- interstitial H in amorphous Ga-Zn-O with an Ga/Zn atomic ratio of 2/1, q = +1, H attached to an O that binds Ga at 1.89 Å and 1.89 Å, with the second-nearest O 1.45 Å from H: r2SCAN meta-GGA (remark: a learned potential made the glass; this method's wavenumbers just missed their lab check) harmonic O-H stretch wavenumber 2240 cm-1, O-H bond length 1.048 Å, Bader charge of H 0.63 e
- Pt(110) surface carrying 1.1 adsorbed chlorine atoms per nm², with no termination before adsorption, 0.87 nm² surface cell: r²SCAN+rVV10 (remark: from a provisional projection; its electronic state is in doubt; r2SCAN+rVV10's magnetism here may be an artefact) mean ICOHP of the intact back bonds to Pt before the modification (surface Pt bonded to 1 Cl of the added atoms) -1.25 eV, mean ICOHP of the intact back bonds to Pt after the modification (surface Pt bonded to 1 Cl of the added atoms) -1.15 eV
- hydrogenated amorphous silicon carbonitride (SiCN:H) with 39% H (modelled as Si36N22C28H54), reaction Si-N + H2O → Si-OH + H-N of one molecule with one Si-N bond, lowest found in a search over such bonds: r²SCAN on r²SCAN+rVV10 geometries (remark: barely checked against measurements; the glass is a bond-switching model; probably about 0.2 eV too low, to judge by coupled cluster on molecules) transition-state energy (relative to the free gas and the empty glass) 0.53 eV
- gas-phase reaction TaCl4(OH) → TaCl4 + OH: PBE0-D3(BJ) Ta-O distance to the leaving ligand in the reactant 1.865 Å, total Wiberg-Mayer bond order to the leaving ligand 1.09, relaxed force constant of the bond that breaks 393 N/m, Bader charge on the leaving ligand in the reactant -0.52 e, electronic dissociation energy to unrelaxed fragments 503 kJ/mol
- gas-phase release of a singly charged hydrogen cation from CF3CH2CH3⁺ to form CF3CH2CH2, parent molecule: 1,1,1-trifluoropropane: ωB97M-V//ωB97X-D3(BJ) (remark: not checked against measurements) dissociation energy at 0 K 6.30 eV
- HfO2(-111) (monoclinic, hydroxylated, terminal OH 2.3/nm², bridging OH 2.3/nm²), band of the antisymmetric Hf-O stretch of O bonded to three Hf (mixed with the skeletal bend at Hf bonded to seven O; one mode per cell) at the reacting site after the step O-H* + HfI4 → O-HfI3* + HI, cell area 1.3 nm²: DFT (PBEsol) (remark: such values missed their lab check in r2SCAN+rVV10; the product may have lower forms) harmonic wavenumber 656 cm-1
- a free-standing (10-10) film of 6 cation layers cut from wurtzite (P63mc) GaN, 2×1 cell, with 2 H2O taken up on each face per 33 Å² cell: LDA on r²SCAN+rVV10 geometries (remark: not checked against measurements) energy relative to the bulk wurtzite (P63mc) phase and free H2O at 0 K -113.4 meV per cation
- amorphous phase of InGaZnO4 (3 K/ps quench), In atom (neighbours O at 2.03, 2.09, 2.20, 2.24 and 2.34 Å; nearest metal Zn at 2.88 Å; 2.65 Å from the defect) at interstitial H (charge +1; as a hydroxyl; nearest metals Zn at 2.5 Å, Zn at 2.6 Å, In at 2.7 Å, Zn at 2.9 Å and Zn at 3.0 Å): HSE06 on r²SCAN geometries (remark: such values missed their lab check, which had only other elements; a learned potential made the glass) quadrupole coupling C_Q of ¹¹⁵In -339 MHz, field-gradient asymmetry η 0.18
- Al [Fm-3m], free-standing 2.3 nm thick (111) film, 10 atomic layers, 300 K, current along [1-21]: RPBE on rescaled r²SCAN geometries (remark: not checked against measurements) ballistic conductance per width (Fermi level shifted by -0.2 eV) 35.7 G₀/nm, ballistic conductance per width (Fermi level shifted by -0.1 eV) 35.7 G₀/nm, ballistic conductance per width (Fermi level shifted by +0.1 eV) 35.4 G₀/nm, ballistic conductance per width (Fermi level shifted by +0.2 eV) 38.2 G₀/nm
- porous organosilicate glass (SiCOH) with two methyl groups to three Si (modelled as Si27C18O45H54), reaction Si-O + H2 → Si-H + H-O of one molecule with one Si-O bond, at one 1.63 Å bond picked as typical, with the attacked Si bonded to 3 O and 1 C, and the leaving O to 2 Si at an angle of 133° to the bond: PBE0-D3(BJ) on r²SCAN+rVV10 geometries (remark: not checked against measurements; the glass is a bond-switching model) energy of the molecule beside the bond before it reacts (relative to the free gas and the empty glass) -0.10 eV
- amorphous In-Ga-Zn oxide (In:Ga:Zn = 2:3:1), O atom (neighbours Ga at 1.88 Å (which has 4 O), Zn at 1.95 Å (4 O), Zn at 2.07 Å (4 O), Zn at 2.26 Å (5 O); H at 2.26 Å; 2.26 Å from the defect) at interstitial H (charge 0; as H on metal; nearest metals Zn at 1.8 Å, Ga at 2.6 Å, Ga at 2.7 Å, Ga at 2.9 Å and Zn at 3.1 Å): LAK on r²SCAN geometries (remark: a learned potential made the glass; this form is never the stable one in HSE06) net s spin on the atom (in its PAW sphere) 0.007 electrons, net p spin on the atom (in its PAW sphere) 0.134 electrons
- BaAg5 [P6/mmm], (0001) top surface, current in that plane and perpendicular to [11-20], single crystal with fully diffuse surfaces: r²SCAN + a Boltzmann size-effect model (remark: not checked against measurements; its bulk resistivity comes from a calculation that missed its lab check) thin-film resistivity at 295 K (5 nm thick) 61.2 μΩ cm, thin-film resistivity at 295 K (10 nm thick) 50.1 μΩ cm, thin-film resistivity at 295 K (20 nm thick) 43.9 μΩ cm
- zinc-blende GeSi [F-43m], Zn on Ge's site: DD-RSH-CAM (remark: may be too deep) transition level above valence band (0/-1) 0.33 eV, transition level below conduction band (0/-1) 0.68 eV, transition level above valence band (-1/-2) 0.61 eV, transition level below conduction band (-1/-2) 0.40 eV
- amorphous mixed oxide of indium, gallium and zinc in the atomic proportions 1:3:6, O atom (of a hydroxyl; neighbours Zn at 2.00 Å (which has 4 O), Zn at 2.12 Å (5 O), Zn at 2.19 Å (5 O); H at 0.990 Å; 0.99 Å from the defect) at interstitial H (charge +1; as a hydroxyl; nearest metals Zn at 2.4 Å, Zn at 2.5 Å, Zn at 2.6 Å, Zn at 2.8 Å and Zn at 2.9 Å): HSE06 on r²SCAN geometries (remark: such values missed their lab check; a learned potential made the glass; includes a lasting rearrangement of the glass) quadrupole coupling C_Q of ¹⁷O -4.48 MHz, field-gradient asymmetry η 0.04
- a single Pt adatom on bare β-Si3N4(0001): transition-state theory on HSE06//r²SCAN+rVV10 with r²SCAN+rVV10's prefactor (remark: the same calculation in r2SCAN+rVV10 missed its lab check on barriers; the surface is metastable, as it has a lower form) rate per path of hopping in the easiest direction (25 °C) 1.7e-22 s⁻¹, rate per path of hopping in the easiest direction (100 °C) 1.4e-15 s⁻¹, rate per path of hopping in the easiest direction (250 °C) 1e-07 s⁻¹, rate per path of hopping in the easiest direction (400 °C) 0.0023 s⁻¹
- bare WC(0001), ending in W, HfCl4 adsorbed, 0.88 nm² supercell: transition-state theory on r²SCAN+rVV10 (remark: not checked against measurements; a lower, reacted state exists; the adsorbed molecule has a nearly broken bond) Arrhenius activation energy of molecular desorption (250 °C) 2.50 eV, log10 of the prefactor of molecular desorption in s⁻¹ (250 °C) 17.4, log10 of the rate constant of molecular desorption in s⁻¹ (150 °C) -12.4, log10 of the rate constant of molecular desorption in s⁻¹ (250 °C) -6.7, log10 of the rate constant of molecular desorption in s⁻¹ (350 °C) -2.9, log10 of the rate constant of molecular desorption in s⁻¹ (450 °C) -0.1
- reaction Ti(N(CH3)2)3Cp(g) + 2 [AlCl3]2(g) + 13/2 H2(g) → Al3Ti(s) + AlHCl2(g) + 3 CH3NCH2(g) + 5/2 C2H4(g) + 10 HCl(g): optB88-vdW//rev-vdW-DF2 (remark: this method missed its lab check, putting depositions too far uphill) electronic reaction energy 18.09 eV, reaction free energy with each gas at 1 bar (200 °C) 12.29 eV, reaction free energy with each gas at 1 bar (300 °C) 11.14 eV, reaction free energy with each gas at 1 bar (400 °C) 10.01 eV
- SiCO glass without hydrogen (carbon content 9 at.%, represented by Si42C10O64), one NO molecule, at the bottleneck of one simulation cell, within a ring of 9 Si and 9 O, centered 2.42 Å from the nearest atom of the unperturbed glass, shortest contact N···O 2.52 Å: r²SCAN+rVV10 (remark: the glass is a bond-switching model; the search can miss sites where the gas takes an electron or reacts) length of the hop over the barrier 3.0 Å, largest net move of an atom of the glass in the hop over the barrier 0.1 Å, barrier of that single hop from its shallower side (at coarser settings) 0.13 eV, barrier of that single hop from its deeper side (at coarser settings) 0.27 eV
- gas-phase dissociative ionization e⁻ + SiMeF → SiMe⁺ + F + 2 e⁻: CCSD(T)//ωB97X-D3(BJ) (remark: not checked against measurements) thermochemical threshold energy at 0 K 13.33 eV
- a 4-atom Mo cluster on Mo(110), lowest form found, unreacted with the surface: RPBE (remark: the same calculation in r2SCAN+rVV10 missed its lab check) binding energy per atom against isolated adatoms (positive if bound) 0.34 eV, energy to detach one atom as an isolated adatom 0.65 eV, energy per atom relative to the bulk metal 0.60 eV, binding energy per atom against free atoms (positive if bound) 5.05 eV, energy to split into adsorbed clusters of 2 and 2 atoms 0.66 eV
- gaseous GeMe2(NH2), name: amidodimethylgermanium: PBE0-D3(BJ)//ωB97X-D3(BJ) (remark: not checked against measurements) vertical ionization energy 7.01 eV, adiabatic ionization energy 5.95 eV, vertical electron affinity 0.42 eV, adiabatic electron affinity 1.10 eV, anion vertical detachment energy 1.85 eV
- amorphous SiO2 with 4.1 Si-CH3 groups/nm², F atom (bonded to C of the surface) of reacted XeF2 (split into Xe (with no bond to the surface), CH3F (with CH3 from the slab, with no bond to the surface) and F (on Si)), 0.69 nm⁻² coverage: PBEsol ΔSCF on r²SCAN+rVV10 geometries (remark: its lab check passed, but had no case like this; one small patch, and a learned potential made the glass; other products may be lower) core-level F 1s binding energy (from the vacuum level of the adsorbate-free surface, calibrated to one measured line) 691.39 eV
- AlN (aluminum nitride), native N interstitial adjacent to a native N interstitial (N_{i}–N_{i}), charge 0, atom: Al with 6 N at 1.86 to 2.31 Å, 1.9 Å from the defect: r²SCAN ΔSCF (remark: such values missed their lab check, which had only other elements) core-level Al 2p binding-energy shift (relative to the perfect crystal) 0.20 eV, initial-state part of the Al 2p shift (relative to the perfect crystal) 0.29 eV, final-state (screening) part of the Al 2p shift (relative to the perfect crystal) -0.09 eV
- gaseous indium tribromide (InBr3), In atom (bonded to 3 Br), gas phase, single molecule: r²SCAN ΔSCF on r²SCAN+rVV10 geometries (remark: its lab check passed, but lacked some of these elements) core-level In 3d5/2 binding-energy shift (relative to In bonded to 3 C in gaseous InMe3) 2.44 eV, initial-state part of the In 3d5/2 shift (relative to In bonded to 3 C in gaseous InMe3) 2.63 eV, final-state (screening) part of the In 3d5/2 shift (relative to In bonded to 3 C in gaseous InMe3) -0.19 eV